r2SCAN-D4/SMD//B3LYP-D4 predicts that the aqueous cleavage of the Si-Si bond of SiH2(OH)-SiH2BH3⁻ (a cluster model of boron-doped silicon) by OH⁻ (3 further explicit waters, etchant at 1 mol/L, associative path) (remark: this method missed its lab check; continuum solvation is poor at so high a charge) has a Gibbs energy of the product complex relative to the separated reactants (25 °C) of -105.5 kJ/mol.

LC-ωPBE-D3(BJ)/SMD//B3LYP-D4 predicts that aqueous Si-N acid hydrolysis of Si(NHSiH3)2(NH2)-NH2 (SiN cluster model) with H3O⁺ (3 further explicit waters, etchant at 1 mol/L, associative path) (remark: this method missed its lab check) has a Gibbs energy of the product complex relative to the separated reactants (25 °C) of -93.2 kJ/mol.

LC-ωPBE-D3(BJ)/SMD//B3LYP-D4 gives neutral Si–N hydrolysis of Si(NHSiH3)(NH2)2-NHSiH3 (Si3N4 cluster model) in water (3 further explicit waters, in pure water, associative path) (remark: this method missed its lab check) a Gibbs energy of the product complex relative to the separated reactants (25 °C) of -33.8 kJ/mol.

ωB97M-V/SMD//B3LYP-D4 gives the Al-O bond-breaking reaction in wet etching of Al silicate by aqueous NH3 (cluster model Al(OH)2(H2O)-OSi(OH)3) (3 further explicit waters, etchant at 1 mol/L, a path on which the metal first binds the new group) (remark: this method missed its lab check; includes the metal's uptake of water; the metal may hold too few waters; forms with a further bridge, which can be much lower, were left out) a Gibbs energy of the product complex relative to the separated reactants (25 °C) of 5.0 kJ/mol.

ωB97M-V/C-PCM//B3LYP-D4 gives HF2⁻-mediated Si–N bond breaking in the Si(NH2)(OH)2-NHSiH3 cluster model of silicon nitride in water (3 further explicit waters, etchant at 1 mol/L, associative path) (remark: this method missed its lab check) a Gibbs energy of the product complex relative to the separated reactants (25 °C) of -40.2 kJ/mol.

PBE0-D3(BJ)/SMD//B3LYP-D4 gives the aqueous cleavage of the In-O bond of In(OH)2(H2O)-OGa(OH)2(H2O) (a cluster model of an oxide of In, Ga, Zn or Sn, such as IGZO or ITO) by H3PO4 (3 further explicit waters, etchant at 1 mol/L, a path on which the metal first binds the new group) (remark: this method missed its lab check; includes the metal's uptake of water; the metal may hold too few waters; forms with a further bridge, which can be much lower, were left out) a Gibbs energy of the product complex relative to the separated reactants (25 °C) of -58.9 kJ/mol.

ωB97M-V/C-PCM//B3LYP-D4 gives the aqueous cleavage of the Sn-O bond of Sn(OH)3-OIn(OH)2(H2O) (a cluster model of an oxide of In, Ga, Zn or Sn, such as IGZO or ITO) by H3PO4 (3 further explicit waters, etchant at 1 mol/L, a path on which the metal first binds the new group) (remark: this method missed its lab check; includes the metal's uptake of water; the metal may hold too few waters; forms with a further bridge, which can be much lower, were left out) a Gibbs energy of the product complex relative to the separated reactants (25 °C) of -84.5 kJ/mol.

ωB97M-V/SMD//B3LYP-D4 gives neutral Si–N hydrolysis of Si(NH2)(OH)2-NHSiH3 (Si3N4 cluster model) in water (3 further explicit waters, in pure water, associative path) (remark: this method missed its lab check) a Gibbs energy of the product complex relative to the separated reactants (25 °C) of -33.3 kJ/mol.

ωB97M-V/C-PCM//B3LYP-D4 gives Y–O bond cleavage in YCl2(H2O)-OY(OH)2(H2O) (a cluster model of Y2O3) by HF in aqueous solution (3 further explicit waters, etchant at 1 mol/L, a path on which the metal first binds the new group) (remark: this method missed its lab check; includes the metal's uptake of water; the metal may hold too few waters; forms with a further bridge, which can be much lower, were left out) a Gibbs energy of the product complex relative to the separated reactants (25 °C) of -126.0 kJ/mol.

LC-ωPBE-D3(BJ)/SMD//B3LYP-D4 predicts that the Ge–Ge bond-breaking reaction between OH⁻ and Ge(SiH3)2(OH)-GeH3, a cluster model for SiGe, in water (3 further explicit waters, etchant at 1 mol/L, associative path) (remark: this method missed its lab check) has a Gibbs energy of the product complex relative to the separated reactants (25 °C) of 25.1 kJ/mol.

LC-ωPBE-D3(BJ)/SMD//B3LYP-D4 predicts that the Y-O bond-breaking reaction in wet etching of Y silicate by aqueous HF (cluster model Y(OH)2(H2O)-OSi(OH)3) (3 further explicit waters, etchant at 1 mol/L, a path on which the metal first binds the new group) (remark: this method missed its lab check; includes the metal's uptake of water; the metal may hold too few waters; forms with a further bridge, which can be much lower, were left out) has a Gibbs energy of the product complex relative to the separated reactants (25 °C) of -79.8 kJ/mol.

PBE0-D3(BJ)/SMD//B3LYP-D4 gives the aqueous cleavage of the Si-Si bond of SiH-Si at a corner of a ten-atom cage cut from silicon and capped with H, as on a (111) face (a cluster model of silicon) by F⁻ (3 further explicit waters, etchant at 1 mol/L, associative path) (remark: this method missed its lab check) a Gibbs energy of the product complex relative to the separated reactants (25 °C) of 26.9 kJ/mol.

PBE0-D3(BJ)/SMD//B3LYP-D4 predicts that the aqueous cleavage of the Zn-O bond of Zn(OH)(H2O)2-OZn(OH)(H2O)2 (a cluster model of an oxide of In, Ga, Zn or Sn, such as IGZO or ITO) by two HF (3 further explicit waters, etchant at 1 mol/L, its parts already together, a path on which the metal first binds the new group) (remark: this method missed its lab check; includes the metal's uptake of water; the metal may hold too few waters; forms with a further bridge, which can be much lower, were left out) has a Gibbs energy of the product complex relative to the separated reactants (25 °C) of -62.1 kJ/mol.

r2SCAN-D4/SMD//B3LYP-D4 gives the aqueous cleavage of the In-O bond of In(OH)2(H2O)-OSn(OH)3 (a cluster model of an oxide of In, Ga, Zn or Sn, such as IGZO or ITO) by H2O2 (keeping its O-O bond) (3 further explicit waters, etchant at 1 mol/L, a path on which the metal first binds the new group) (remark: this method missed its lab check; includes the metal's uptake of water; the metal may hold too few waters; forms with a further bridge, which can be much lower, were left out) a Gibbs energy of the product complex relative to the separated reactants (25 °C) of -65.8 kJ/mol.

ωB97M-V/C-PCM//B3LYP-D4 gives aqueous Si-N acid hydrolysis of Si(NH2)(OH)2-NH2 (SiN cluster model) with H3O⁺ (3 further explicit waters, etchant at 1 mol/L, associative path) (remark: this method missed its lab check) a Gibbs energy of the product complex relative to the separated reactants (25 °C) of -101.7 kJ/mol.

ωB97M-V/C-PCM//B3LYP-D4 predicts that F⁻-induced Si–Si bond scission in the silicon model cluster Si(SiH3)2(OH)–SiH3 in water (no further explicit waters, etchant at 1 mol/L, associative path) (remark: this method missed its lab check; with so few waters the separated reactants lie too high, so the etchant seems too reactive) has a Gibbs energy of the product complex relative to the separated reactants (25 °C) of -100.2 kJ/mol.

r2SCAN-D4/SMD//B3LYP-D4 predicts that the aqueous cleavage of the Ti-N bond of Ti(OOH)(OH)2-NHTi(OH)3 (a cluster model of titanium nitride in peroxide) by HF2⁻ (3 further explicit waters, etchant at 1 mol/L, a path on which the metal first binds the new group) (remark: this method missed its lab check; includes the metal's uptake of water; the metal may hold too few waters; forms with a further bridge, which can be much lower, were left out) has a Gibbs energy of the product complex relative to the separated reactants (25 °C) of -84.5 kJ/mol.

ωB97M-V/C-PCM//B3LYP-D4 predicts that the cleavage by aqueous HF of the Si-O bond of the SiF2-O unit in cyclic SiF2O(SiH2O) (a model cluster for strained SiO2) (3 further explicit waters, etchant at 1 mol/L, associative path) (remark: this method missed its lab check) has a Gibbs energy of the product complex relative to the separated reactants (25 °C) of -93.9 kJ/mol.

r2SCAN-D4/SMD//B3LYP-D4 gives the aqueous-phase reaction of HF plus H3O⁺ with the hafnium silicate model cluster Hf(OH)3–OSi(OH)3 that breaks the Hf–O bond (3 further explicit waters, etchant at 1 mol/L, its parts already together, a path on which the metal first binds the new group) (remark: this method missed its lab check; includes the metal's uptake of water; the metal may hold too few waters; forms with a further bridge, which can be much lower, were left out) a Gibbs energy of the product complex relative to the separated reactants (25 °C) of -92.1 kJ/mol.

ωB97M-V/C-PCM//B3LYP-D4 gives B–N bond cleavage in B(OH)2-NHSiH3 (a cluster model of SiBN) by OH⁻ in aqueous solution (3 further explicit waters, etchant at 1 mol/L, associative path) (remark: this method missed its lab check) a Gibbs energy of the product complex relative to the separated reactants (25 °C) of -17.4 kJ/mol.

LC-ωPBE-D3(BJ)/SMD//B3LYP-D4 gives borosilicate glass Si-O scission by OH⁻ (aqueous, cluster model SiF3-OB(OH)2) (3 further explicit waters, etchant at 1 mol/L, associative path) (remark: this method missed its lab check) a Gibbs energy of the product complex relative to the separated reactants (25 °C) of -82.4 kJ/mol.

ωB97M-V/SMD//B3LYP-D4 gives the aqueous cleavage of the Si-O bond of Si(OH)3-OH by two HF (3 further explicit waters, etchant at 1 mol/L, its parts already together, associative path) (remark: this method missed its lab check) a Gibbs energy of the product complex relative to the separated reactants (25 °C) of -2.3 kJ/mol.

LC-ωPBE-D3(BJ)/SMD//B3LYP-D4 predicts that Ge–Sn bond cleavage in GeH2(OH)-SnH3 (a cluster model of GeSn) by HF in aqueous solution (3 further explicit waters, etchant at 1 mol/L, associative path) (remark: this method missed its lab check) has a Gibbs energy of the product complex relative to the separated reactants (25 °C) of 12.9 kJ/mol.

r2SCAN-D4/SMD//B3LYP-D4 gives breaking of the Si–O bond in the SiO2 model compound Si(OSiH3)3-OH by HF combined with H3PO4 under aqueous conditions (3 further explicit waters, etchant at 1 mol/L, its parts already together, associative path) (remark: this method missed its lab check) a Gibbs energy of the product complex relative to the separated reactants (25 °C) of 21.3 kJ/mol.

ωB97M-V/SMD//B3LYP-D4 gives the aqueous cleavage of the Si-N bond of Si(NH2)2(OH)-NHSiH3 (a cluster model of silicon nitride) by water (helped by acetic acid) (3 further explicit waters, etchant at 1 mol/L, associative path) (remark: this method missed its lab check) a Gibbs energy of the product complex relative to the separated reactants (25 °C) of -79.1 kJ/mol.

ωB97M-V/C-PCM//B3LYP-D4 predicts that Si-N bond breaking by acid hydrolysis (H3O⁺, aqueous) in the Si(NH2)3-N(CH3)2 cluster model of SiCN (3 further explicit waters, etchant at 1 mol/L, associative path) (remark: this method missed its lab check) has a Gibbs energy of the product complex relative to the separated reactants (25 °C) of -137.2 kJ/mol.

PBE0-D3(BJ)/SMD//B3LYP-D4 gives OH⁻ attack on Ge(SiH3)(OH)2–H (molecular model of SiGe) in water with rupture of the Ge–H bond (3 further explicit waters, etchant at 1 mol/L, associative path) (remark: this method missed its lab check) a Gibbs energy of the product complex relative to the separated reactants (25 °C) of -5.9 kJ/mol.

PBE0-D3(BJ)/SMD//B3LYP-D4 gives the aqueous SiF3-OB(OH)2 + H2O reaction (Si-O cleavage, borosilicate glass cluster model) (3 further explicit waters, in pure water, associative path) (remark: this method missed its lab check) a Gibbs energy of the product complex relative to the separated reactants (25 °C) of -1.9 kJ/mol.

DLPNO-CCSD(T)/CBS//B3LYP-D4 plus ωB97M-V/SMD solvation predicts that the aqueous cleavage of the Si-F bond of Si(OSiH3)(OH)2-F (a cluster model of fluorinated SiO2) by acid hydrolysis with H3O⁺ (3 further explicit waters, etchant at 1 mol/L, associative path) (remark: this method missed its lab check; probably too high, as the hydronium must stay beside the bond) has a Gibbs energy of the product complex relative to the separated reactants (25 °C) of 70.5 kJ/mol.

LC-ωPBE-D3(BJ)/SMD//B3LYP-D4 predicts that the aqueous cleavage of the Si-O bond of Si(CH2NH2)(OH)2-OSiH3 (a cluster model of a low-k film or a silane's monolayer) by water (helped by H3PO4) (3 further explicit waters, etchant at 1 mol/L, associative path) (remark: this method missed its lab check) has a Gibbs energy of the product complex relative to the separated reactants (25 °C) of -32.2 kJ/mol.

r2SCAN-D4/SMD//B3LYP-D4 predicts that Si-O bond breaking by H2O in the water-solvated Si(OSiH3)(OH)F-OSiH3 cluster model of SiO2 (3 further explicit waters, in pure water, associative path) (remark: this method missed its lab check) has a Gibbs energy of the product complex relative to the separated reactants (25 °C) of 13.0 kJ/mol.

ωB97M-V/SMD//B3LYP-D4 gives Si–Sn bond cleavage in SiF3-SnH3 (a cluster model of SiGeSn) by F⁻ in aqueous solution (3 further explicit waters, etchant at 1 mol/L, associative path) (remark: this method missed its lab check) a Gibbs energy of the product complex relative to the separated reactants (25 °C) of -113.4 kJ/mol.